Si(100)-(2×1)-H phase with all dimers doubly occupied as H–Si–Si–H, band of the bend of CH bonded to two C (mixed with the C-C stretch of CH bonded to two C; the 4th highest in wavenumber of 9 such; one mode per cell) at the reacting site after the step Si-H* + SiPh(OMe)3 → Si-SiPh(OMe)2* + MeOH, 1.2 nm² cell by rev-vdW-DF2 (remark: not checked against measurements; the product may have lower forms) -> IIR per cell (E ⊥ surface) 2.1 km/mol
α-cristobalite SiO2(101) with a single-silanol density of 4.9 nm⁻², band of the antisymmetric deformation of CH3 bonded to Mo (2 modes per cell) at the reacting site after the step O-MoCl4* + AlMe3 → O-MoMeCl3* + AlMe2Cl (earlier: MoCl5 binds at O-H and loses Cl as HCl), 1.6 nm² cell by r2SCAN+rVV10 (remark: not checked against measurements; the product may have lower forms) -> IIR per cell (E ⊥ surface) 3.7 km/mol
hydroxylated α-Al2O3(0001), with 15.3 bridging OH per nm², band of the bend of CH bonded to two C and Ru (mixed with the bend of OH bonded to two Al; the 5th highest in wavenumber of 5 such; 5 modes per cell) at the reacting site after the step O-H* + Ru(EtCp)2 → O-Ru(EtCp)* + EtCpH, 1.4 nm² cell by DFT (PBEsol) (remark: not checked against measurements; the product may have lower forms) -> IIR per cell (E ⊥ surface) 76 km/mol
Ge(100)-(2×1)-H phase with all dimers doubly occupied as H–Ge–Ge–H, band of the wag of CH2 bonded to C and N (mixed with the umbrella of CH3 bonded to C; one mode per cell) at the reacting site after the step Ge-H* + Hf(NEtMe)4 → Ge-NEtMe* + HfH(NEtMe)3, 1.3 nm² cell by DFT (PBEsol) (remark: not checked against measurements; the product may have lower forms) -> IIR per cell (E ⊥ surface) 0.9 km/mol